Calculated properties

SnP [P6₃/mmc, no. 194], compare: mixture; RPBE; volume V from the Hammer–Hansen–Nørskov functional (RPBE): 36.09 Å³ per atom; E_form (GGA-RPBE): 0.022 eV atom⁻¹